* RuAuCd2H2 in P4/mmm: r2SCAN meta-GGA mean atomic volume 12.8 Å³ per atom
* cubic antiperovskite Mg3SbN: r²SCAN+rVV10 ρ 4.26 g/cm³, cohesive energy per atom 3.39 eV per atom
* ZrCo3Ni2 in P6/mmm: DFT (PBE) total magnetic moment per atom 0.72 Bohr magnetons per atom
* alpha-VO(SO4) in P4/n: r²SCAN+rVV10 max. atomic moment 0.72 Bohr magnetons, magnetization 0.16 T, lowest energy among non-FM spin configurations, referenced to FM 1 meV per magnetic atom
* YAlO3 in I4/mcm: r2SCAN meta-GGA ρ 5.42 g/cm³, energy above the lowest-energy combination of other phases 45 meV/atom, cohesive energy per atom 6.84 eV per atom [measured: YAlO3 (perovskite, Pnma): density 5.37 g/cm³ (single crystal)]
* Lu3Mg3In3H2 in P-62m, no spin: r2SCAN meta-GGA ρ 7.09 g/cm³, cohesive energy per atom 3.03 eV per atom, density of states at the Fermi energy 0.481 per eV per atom
* NpSe2 in Cmcm: r2SCAN meta-GGA max. atomic moment 3.58 Bohr magnetons, unsigned degree of spin polarisation at EF 89 %
* Ca3B10C4 in Amm2, no spin: r2SCAN meta-GGA ρ 2.52 g/cm³, cohesive energy per atom 6.17 eV per atom, density of states at the Fermi energy 0.08 per eV per atom
* Na2CoRuO4 in P2/m: r²SCAN+U (remark: the magnetic order is undecided) max. atomic moment 2.55 Bohr magnetons, magnetization 0.00 T, lowest energy among non-FM spin configurations, referenced to FM -22 meV per magnetic atom
* LiZr2Tc in P4/mmm: r2SCAN meta-GGA total magnetic moment per atom 0.17 Bohr magnetons per atom
* ordered Cs0.5Na0.5LuO2 in R-3m: HSE06 hybrid DFT enthalpy of formation -2.75 eV per atom
* RbVSe2 in Fddd, no spin: r²SCAN+rVV10 bulk modulus 22 GPa
* Li2MgBi in F-43m: r2SCAN meta-GGA enthalpy of formation -0.30 eV per atom
* RbSn3As3 in Pnma: r²SCAN+rVV10 mean atomic volume 29.9 Å³ per atom
* Ba3LaCu3O8 in I4mm: r2SCAN meta-GGA mean atomic volume 15.4 Å³ per atom
* Li2NiMnTi2O8 in C2/m: r²SCAN+U total magnetic moment per atom 0.00 Bohr magnetons per atom